| crystal | symmetry | system | functional | remark | defect formation energy [eV] |
|---|---|---|---|---|---|
| orthorhombic Hf$_5$CN$_4$ | Immm, orthorhombic | neutral N vacancy defect (VN) (site 2 of 2), 30-atom cell, from the pure elements | DFT-PBE | doubtful: it includes the strain energy of another functional's geometry | 3.6 |
| rhombohedral RbLuSe$_2$ | R-3m, rhombohedral | neutral Rb vacancy defect (VRb), 28-atom cell, from the pure elements | PBE+D3(BJ) | doubtful: it includes the strain energy of another functional's geometry | 3.0 |
| Co3Al2GeO8 | Imm2 | neutral Co vacancy (4-fold site), 28-atom cell, from the pure elements | DFT-PBEsol | - | 0.2 |
| trigonal PtNiTe$_2$ | P-3m1, trigonal | neutral Te-on-Pt antisite (TePt), 36-atom cell, from the pure elements | MACE-MPA-0 (machine-learned potential) | - | 2.2 |
| sulvanite-type copper niobium sulfide | - | neutral Cu vacancy defect (VCu), 32-atom cell, from the pure elements | optB88-vdW | - | 1.1 |
| monoclinic SnGeSi$_6$O$_{16}$ | C2, monoclinic | neutral O vacancy defect (VO) (site 3 of 8), 24-atom cell, from the pure elements | SevenNet-l3i5 (machine-learned potential) | - | 3.8 |
| trigonal Hf$_2$SSe$_2$Te | P3m1, trigonal | neutral S-on-Se antisite (SSe) (site 1 of 2), 24-atom cell, from the pure elements | DFT (LDA) | doubtful: it includes the strain energy of another functional's geometry | -0.4 |
| chalcopyrite AgInS2 | I-42d | neutral S vacancy, 32-atom cell, from the pure elements | MACE-MPA-0 (machine-learned potential) | - | 1.8 |
| trigonal MgHgZnTe$_3$ | P3m1, trigonal | neutral interstitial Cu ($\mathrm{Cu_{i}}$), 24-atom cell, from the pure elements | WC | doubtful: it includes the strain energy of another functional's geometry | 1.3 |
| Bi2FeAlO6 | R3 | neutral Fe vacancy, 40-atom cell, from the pure elements | DFT-PBEsol | not the ground state | 3.4 |
| monoclinic Si$_2$GeN$_4$ | P2$_1$/m, monoclinic | neutral Si-on-Ge antisite (SiGe), 42-atom cell, from the pure elements | SevenNet-l3i5 (machine-learned potential) | - | -2.5 |
| orthorhombic silicon diselenide | Ibam, orthorhombic | neutral interstitial F ($\mathrm{F_{i}}$), 36-atom cell, Se-rich | PBE+D3(BJ) | - | -1.7 |
| alpha-Zr | P63/mmc | neutral C interstitial, 36-atom cell, from the pure elements | PET-OMAD-S (machine-learned potential) | - | -1.6 |
| L12 Cu$_3$Au | Pm-3m, cubic | neutral Au-on-Cu antisite (AuCu), 32-atom cell, Cu-rich | PET-MAD-S 1.6 (machine-learned potential) | - | 0.3 |
| GeSi2O6 | C2 | neutral Ge vacancy, 36-atom cell, from the pure elements | PET-OMat-S (machine-learned potential) | - | 12.4 |
| rhombohedral AlBN$_2$ | R3m, rhombohedral | neutral N vacancy defect (VN) (next to 1 Al and 3 B), 28-atom cell, from the pure elements | MACE-MPA-0 (machine-learned potential) | - | 3.7 |
| rhombohedral TaNb$_2$VC$_3$ | R3m, rhombohedral | neutral Ta vacancy defect ($\mathrm{Va_{Ta}}$), 28-atom cell, from the pure elements | DFT-PBEsol | doubtful: it includes the strain energy of another functional's geometry | 5.7 |
| rhombohedral alumina | R-3, rhombohedral | neutral Al vacancy defect (VAl) (site 2 of 3), 40-atom cell, Al-rich | DFT (LDA) | doubtful: it includes the strain energy of another functional's geometry | 13.1 |
| NiSi | Pmmn | neutral Si-on-Ni antisite, 32-atom cell, Ni-rich | DFT-PBEsol | - | 4.4 |
| GaB3P4 | P-43m | neutral Ga vacancy, 32-atom cell, from the pure elements | DFT-PBE | - | 2.6 |
| monoclinic GeSiO$_4$ | C2, monoclinic | neutral interstitial F ($\mathrm{F_{i}}$), 36-atom cell, from the pure elements | DFT-PBEsol | - | 0.1 |
| rhombohedral TiNbC$_2$ | R-3m, rhombohedral | neutral Nb-on-Ti antisite (NbTi), 28-atom cell, from the pure elements | DFT-PBE | - | 0.5 |
| trigonal GaAlAsSb | P3m1, trigonal | neutral interstitial Sb ($\mathrm{Sb_{i}}$), under -2% of biaxial strain in the (0001) plane (on the ordered crystal's own axes), 36-atom cell, from the pure elements | DFT-PBEsol | doubtful: it includes the strain energy of another functional's geometry | 3.0 |
| rhombohedral Sc$_4$O$_3$S$_3$ | R32, rhombohedral | neutral O vacancy defect (VO), 30-atom cell, from the pure elements | MACE-MPA-0 (machine-learned potential) | - | 6.0 |
| hexagonal MoTaS$_2$Se$_2$ | P-6m2, hexagonal | neutral Se-on-S antisite (SeS), 24-atom cell, from the pure elements | DFT-PBE | doubtful: it includes the strain energy of another functional's geometry | 0.6 |
| monoclinic In$_2$Ga$_3$P$_2$As$_3$ | Cm, monoclinic | neutral Ga vacancy defect (VGa) (next to 2 As and 2 P), 30-atom cell, from the pure elements | PET-OMat-S (machine-learned potential) | - | 3.5 |
| rhombohedral LaBi$_2$FeO$_6$ | R3, rhombohedral | neutral Bi vacancy defect (VBi) (site 1 of 2), 30-atom cell, from the pure elements | DFT-PBEsol | - | 2.9 |
| orthorhombic Pb$_3$SSe$_2$ | Immm, orthorhombic | neutral interstitial S ($\mathrm{S_{i}}$), 30-atom cell, from the pure elements | DFT (LDA) | - | 1.0 |
| zinc-blende GaSb | F-43m | neutral Sb vacancy, 32-atom cell, Sb-rich | r2SCAN+rVV10 | doubtful: it includes the strain energy of another functional's geometry | 3.6 |
| hexagonal YSc | P-6m2, hexagonal | neutral Sc vacancy defect (VSc), under -2.4% of biaxial strain in the (0001) plane, 36-atom cell, Y-rich | MACE-MPA-0 (machine-learned potential) | - | 1.7 |
| hexagonal Mg$_3$ZnIn$_2$ | P-62m, hexagonal | neutral interstitial B ($\mathrm{B_{i}}$), 36-atom cell, from the pure elements | DFT-PBEsol | doubtful: it includes the strain energy of another functional's geometry | 1.6 |
| InAlCTe | R3m | neutral Te vacancy, 28-atom cell, from the pure elements | vdW-DF2 | doubtful: it includes the strain energy of another functional's geometry | -2.7 |